MACE-MPA-0 (machine-learned potential) predicts that a neutral B interstitial in L12 PtNi3 [Pm-3m] (32-atom cell, Ni-rich) has an E_f of -0.14 eV.